Computed values

compound, space group, method, result
hexagonal K3Fe2F9, P-62c, PBE+U, energy of formation -2.9 eV per atom
Al2SeS, P-6m2, PBE+D3(BJ), hole mass (harmonic mean over directions) 0.513 m_e; shear modulus (Hill average) 19.74 GPa; Young's modulus (Hill average) 49.30 GPa; elastic constant C11 102.0 GPa; elastic constant C12 27.08 GPa